Simulation summary

| formula | space group | experimental value | theory | result |
|---|---|---|---|---|
| AgAlO2 | P63/mmc | AgAlO2 (orthorhombic β, Pna21): band gap = 2.95 eV | r²SCAN0 | calculated band gap 4.01 eV |
| CaMg<sub>3</sub>O<sub>4</sub> | Pm-3m, No. 221 | - | PBEsol | volume 10.7 Å³/atom |